Within ωB97M-V//r²SCAN+rVV10, SiMe3(NHSiMe3) adsorbed on Si(111), with one CH3 on each top Si atom (molecularly adsorbed at 0.87 per nm²) (remark: not checked against measurements) is found to have an E_slab+ads − E_slab − E_ads,free of -0.50 eV.

Within ωB97M-V//r²SCAN+rVV10, BuPO3H2 adsorbed on amorphous SiO2 with 4.1 Si-CH3 per nm² (coverage 0.69 per nm², intact) (remark: not checked against measurements; one small patch, and a learned potential made the glass) is found to have an E_slab+ads − E_slab − E_ads,free of -1.00 eV.

Within rev-vdW-DF2//r²SCAN+rVV10, SiMe3(NMe2) adsorbed on bare monoclinic HfO2(001) (molecularly adsorbed at 0.95 per nm²) (remark: not checked against measurements; the surface is metastable, as it has a lower form; a bond of the surface opens) is found to have an E_slab+ads − E_slab − E_ads,free of -1.30 eV.

Within ωB97M-V//r²SCAN+rVV10, ClF3 on amorphous Si3N4 bearing NH2 and NH at 4.3 and 4.3 per nm², respectively (molecularly adsorbed at 0.86 per nm²) (remark: not checked against measurements; one small patch, and a learned potential made the glass; the surface is metastable, as it has a lower form; at best metastable, as a reacted form is lower in r2SCAN+rVV10) is found to have an E_slab+ads − E_slab − E_ads,free of -0.97 eV.